Computed values

We ran r2SCAN+DMFT at 600 K with U = 7 eV and a fixed double counting on L12 Fe3Pd (u: 7.0, double counting: fixed, bands: r2scan, kelvin: 600) and found that its magnetic-ion share of the DMFT DOS at the gap edge where that share is smaller (0 if gapless or if a wide band sets the gap) is 0.00 %.